First-principles data

We ran a hydrogen-like model (on r2SCAN's band mass) on Sr on La's site in LaAcO2Te (space group Cmcm) (remark: a hydrogen-like estimate) and found that its defect's acceptor level, above the valence-band top is 0.02 eV and its defect's deepest level, from the nearer band edge is 0.02 eV.